crystal & space group & case & method & remark & energy measured from that of the P3m1 ordering with an unlike-pair fraction of 14% [meV per atom] \\
\hline
Mo2 S3 Te1 & P-3m1, no. 164 & P3m1 order with 5% unlike pairs & DFT (r2SCAN) & doubtful: it includes the strain energy of another functional's geometry & 4.282 \\